DFT results

V7SrO12 (C2/m) / r2SCAN+U / mean Bader charge (Sr) 1.61 e / mean Bader charge (V) 1.99 e / mean Bader charge (O) -1.29 e